First-principles data

| crystal | space group | functional | lowest optical phonon at the zone centre (negative if imaginary) [cm⁻¹] | mean electronic relative permittivity | long-wavelength refractive index (mean over directions) | birefringence (extraordinary less ordinary index) |
|---|---|---|---|---|---|---|
| KBa₂TlI₆ | #146 | GGA-PBEsol | 21.05 | 3.567 | 1.889 | -0.024 |